DFT results

a mean-field microkinetic model on r²SCAN+rVV10//rev-vdW-DF2 (worse than guessing on published processes) gives thermal ALD of Mo on Mo(110) from MoCl5, then CH3CH2I, then H2 (doses: 10 Pa for 2 s then 100 Pa for 10 s then 100 Pa for 10 s, with 5 s purges) (remark: this model missed its lab check; no growth of Mo, with solid MoCl2 favoured; that may be false, as this functional puts deposition too far uphill) a net Mo loading per cycle at T = 100 °C of 0.00 atoms/nm² and a net Mo loading per cycle at T = 200 °C of 0.00 atoms/nm². r2SCAN gives Au substituting for Si in TiSi2 (Fddd) a q_Bader(Au) of -1.14 e, an Au site moment, m(Au) of 0.0 μ_B, a relaxation volume of 8.6 Å³, a closest Au-Si contact of 2.58 Å and a closest Au-Ti contact of 2.66 Å.